HSE06@PBE run on (11-20) ordered CaSe0.5Te0.5 surface (space group R3m, #160), thickness t = 7.1 Å finished: ionization potential = 5.38 eV
DFT (r2SCAN) run on (11-20) InAlPSb surface (space group P3m1, #156), thickness t = 4.3 Å finished: ionization potential = 5.62 eV
MS2 run on Li2O (space group Fm-3m), (111) surface, 7.9 Å film finished: ionization potential = 3.99 eV
vdW-DF-cx run on (100) NaZnAs surface (space group P4/nmm, #129), thickness t = 8.2 Å finished: ionization potential = 3.43 eV
DFT (PBE) run on (100) YLuV2O8 surface (space group I-4m2, #119), thickness t = 3.6 Å finished: ionization potential = 7.02 eV
HSE06@PBE run on (110) SrC2-I surface, thickness t = 14.6 Å finished: ionization potential = 5.53 eV
DFT (PBE) run on AlBN2, thin (11-20)-oriented layer, ~9 Å slab cut parallel to the {110} planes of the cubic parent structure finished: ionization potential = 5.04 eV
HSE06+D3(BJ) run on (010) ordered Sn0.5Ge0.5N surface (space group Ima2, #46), thickness t = 7.7 Å finished: ionization potential = 5.08 eV